Calculated properties

## non-crystalline In-Ga oxide of metal composition In:Ga = 1:5, O atom (bonded to 1 In and 2 Ga; 3.37 Å from the defect) at interstitial H (charge -1; as H on metal; nearest metals Ga at 1.6 Å, In at 2.3 Å, Ga at 3.0 Å, In at 3.1 Å and Ga at 3.2 Å)
HSE06 on r2SCAN geometries results
remark: such values missed their lab check; a learned potential made the glass; usually not the lowest form at this charge
¹⁷O quadrupolar coupling constant C_Q: 5.32 MHz

## non-crystalline In-Ga oxide of metal composition In:Ga = 1:1, O atom (bonded to 5 In at 2.21 to 2.55 Å), defect-free, quenched sample 5
r2SCAN results
remark: such values missed their lab check; a learned potential made the glass
¹⁷O quadrupolar coupling constant C_Q: 1.75 MHz
EFG tensor asymmetry: 0.67

## non-crystalline Ga-Zn oxide of metal composition Ga:Zn = 2:1, O atom (bonded to 2 Ga and 1 Zn at 1.84 to 2.01 Å), defect-free, quenched sample 7
r2SCAN results
remark: such values missed their lab check; a learned potential made the glass
¹⁷O quadrupolar coupling constant C_Q: 5.57 MHz
EFG tensor asymmetry: 0.48

## a-InGaZnO (In:Ga:Zn = 5:1:3), O atom (bonded to 2 In and 2 Zn at 2.04 to 2.14 Å), defect-free, quenched sample 6
HSE06 on r2SCAN geometries results
remark: such values missed their lab check; a learned potential made the glass
¹⁷O quadrupolar coupling constant C_Q: 4.61 MHz